When Va$_{Lu}$ in TlLuTe$_{2}$ (No. 166) (in the growth that favours it most) is calculated with r2SCAN+rVV10 with HSE06 band edges, the defect formation energy at the valence band maximum (q = 0) is -0.03 eV, the defect formation energy at the valence band maximum (q = -1) is -0.02 eV, the defect formation energy at the valence band maximum (q = -2) is 0.01 eV and the defect formation energy at the valence band maximum (q = -3) is 0.07 eV.

We ran r2SCAN with HSE06 band edges on Zr$_{Tb}$ in Tb$_{3}$WO$_{6}$(BO$_{3}$) (No. 173) (in the growth that favours it most) (remark: further charges may be stable) and found that its defect formation energy at the valence band maximum (q = +1) is -3.04 eV, its defect formation energy at the valence band maximum (q = 0) is 0.91 eV and its defect formation energy at the valence band maximum (q = -1) is 6.39 eV.